Calculated properties

compound; symmetry; case; functional; remark; result
delta-Sb2Te; -; uniaxial strain ∥ [11-20]: +1.5%; HSE06+D3(BJ); -; "average DOS within approximately ±0.2 eV of the Fermi level 0.066 states/eV per atom; E(ε) − E(0) 1.138 meV atom⁻¹; σ_uniaxial (tensile > 0) 0.860 GPa"
Tl4Bi3Sb; I4/mmm; -; DFT-LDA; -; average DOS within approximately ±0.2 eV of the Fermi level 0.469 states/eV per atom
Mo2GaC MAX phase; -; uniaxial strain ∥ [0001]: -0.8%; LDA+SOC; -; average DOS within approximately ±0.2 eV of the Fermi level 0.587 states/eV per atom
CrRu2; C2/m, #12; ε_biax = +1.2% in the (001) plane; BLYP; -; average DOS within approximately ±0.2 eV of the Fermi level 1.066 states/eV per atom
Mn4CoPtNi4; P4/m, #83; ε_biax = +3% in the (001) plane; rev-vdW-DF2+SOC; not the ground state; "average DOS within approximately ±0.2 eV of the Fermi level 1.029 states/eV per atom; maximum local spin moment 3.122 μB; maximum magnitude of the site-projected orbital moment 0.060 μB"
WPd2Ni2; C2/m, #12; -; AM05; -; average DOS within approximately ±0.2 eV of the Fermi level 0.827 states/eV per atom
Au2InSn4; R-3m; -; MS-PBEl; doubtful; average DOS within approximately ±0.2 eV of the Fermi level 0.413 states/eV per atom
Ge2Si; I4/mmm, #139; -; LDA (VWN); -; "average DOS within approximately ±0.2 eV of the Fermi level 0.438 states/eV per atom; Fermi velocity averaged over the Fermi surface 11.46 10⁵ m/s"